Calculated properties

CuNiO2 (Pmmm), -1% uniaxial strain along [010]
functional: HSE06 hybrid DFT
average DOS within approximately ±0.4 eV of the Fermi level: 0.204 states/eV per atom

Zr3Ge4 (Cmcm), -1% biaxial strain in the (100) plane
functional: DFT (PBEsol)
average DOS within approximately ±0.4 eV of the Fermi level: 0.414 states/eV per atom
strain energy: 2.481 meV/atom
mean biaxial stress (tension positive): -2.208 GPa

Ba8Cu3Au3Zn2 (Fmm2), Fmm2 order with 25% unlike pairs
functional: r2SCAN+SOC
average DOS within approximately ±0.4 eV of the Fermi level: 0.742 states/eV per atom

Ga3Al5N7P (P3m1)
functional: DFT-LDA
average DOS within approximately ±0.4 eV of the Fermi level: 0.063 states/eV per atom

C12H16Cl2AuN4O2 (P-1), +0.8% biaxial strain in the (001) plane
functional: GAM
remark: doubtful: the average over energy may be far from the value at the Fermi level itself, and can even change the other way
average DOS within approximately ±0.4 eV of the Fermi level: 0.074 states/eV per atom

CaPb2Nb3O9 (P-3m1)
functional: DFT (PBEsol)
average DOS within approximately ±0.4 eV of the Fermi level: 0.343 states/eV per atom

Hf7NbC2N2 (Pmm2)
functional: SCAN
average DOS within approximately ±0.4 eV of the Fermi level: 0.448 states/eV per atom

InGaAl4Sb2As4 (C2/m)
functional: mBEEF
average DOS within approximately ±0.4 eV of the Fermi level: 0.408 states/eV per atom

spinel NiIn2O4, spins ferromagnetic
functional: BLYP
average DOS within approximately ±0.4 eV of the Fermi level: 0.454 states/eV per atom
spin polarization P close to the Fermi level: -99.38 %
maximum site-projected spin moment: 1.587 Bohr magnetons

MgRh4ZnGa2 (P4/mmm), P4/mmm order with 67% unlike pairs
functional: SOGGA
average DOS within approximately ±0.4 eV of the Fermi level: 0.339 states/eV per atom

G-phase MnAl12, +1.5% uniaxial strain along [111], other dimensions held
functional: DFT (PBEsol)
average DOS within approximately ±0.4 eV of the Fermi level: 0.306 states/eV per atom
strain energy: 2.124 meV/atom
uniaxial stress (tension positive): 2.794 GPa

HfTaSi4C6 (Cm)
functional: LDA (VWN)
average DOS within approximately ±0.4 eV of the Fermi level: 0.278 states/eV per atom

PtCo5Al6 (Cmmm)
functional: WC
average DOS within approximately ±0.4 eV of the Fermi level: 0.495 states/eV per atom
spin polarization P close to the Fermi level: 23.17 %
maximum site-projected spin moment: 0.346 Bohr magnetons

LaMnNP (P4/nmm), spins ferromagnetic
functional: DFT-LDA
average DOS within approximately ±0.4 eV of the Fermi level: 0.555 states/eV per atom
spin polarization P close to the Fermi level: -4.63 %
maximum site-projected spin moment: 1.188 Bohr magnetons

NbMo3Se7Te (P3m1), -2% biaxial strain in the (0001) plane
functional: r2SCAN+D3(BJ)
average DOS within approximately ±0.4 eV of the Fermi level: 0.303 states/eV per atom
strain energy: 12.12 meV/atom
mean biaxial stress (tension positive): -4.507 GPa

Mo2IrNiSi2 (F-43m), at 4 GPa
functional: r2SCAN meta-GGA
average DOS within approximately ±0.4 eV of the Fermi level: 0.895 states/eV per atom

BaMn2PSb (I4mm), spins ferromagnetic
functional: WC
average DOS within approximately ±0.4 eV of the Fermi level: 0.708 states/eV per atom
spin polarization P close to the Fermi level: -22.25 %
maximum site-projected spin moment: 1.750 Bohr magnetons

triiron boride (Fe3B) (I-42m), -2.4% biaxial strain in the (100) plane
functional: DFT (PBEsol)
average DOS within approximately ±0.4 eV of the Fermi level: 0.949 states/eV per atom
spin polarization P close to the Fermi level: 4.56 %
maximum site-projected spin moment: 1.727 Bohr magnetons
strain energy: 13.13 meV/atom
mean biaxial stress (tension positive): -9.844 GPa

HfTaTeSSe2 (Pm), -1.2% biaxial strain in the (001) plane
functional: HSE12
average DOS within approximately ±0.4 eV of the Fermi level: 0.324 states/eV per atom

La4Zn4Al3In (Pm)
functional: HISS
average DOS within approximately ±0.4 eV of the Fermi level: 0.416 states/eV per atom

Ti2Co2SiGe (Pm), Pm order with 42% unlike pairs
functional: r2SCAN+rVV10
average DOS within approximately ±0.4 eV of the Fermi level: 0.707 states/eV per atom

Rh2Pt4In7Sn (Pm), +1.6% uniaxial strain along [100], other dimensions held
functional: HSE12
average DOS within approximately ±0.4 eV of the Fermi level: 0.383 states/eV per atom

ordered Ni3Si0.5Ge0.5 (R-3m), +1.5% uniaxial strain along [0001]
functional: TASK
average DOS within approximately ±0.4 eV of the Fermi level: 0.650 states/eV per atom

TaAlSi (P21/m), +0.75% biaxial strain in the (010) plane
functional: DFT (PBEsol)
average DOS within approximately ±0.4 eV of the Fermi level: 0.377 states/eV per atom
strain energy: 0.935 meV/atom
mean biaxial stress (tension positive): 1.507 GPa